HSE06 predicts that SrLaPt2Ga2 intermetallic (P-3m1, No. 164) has a compression modulus of 72 GPa.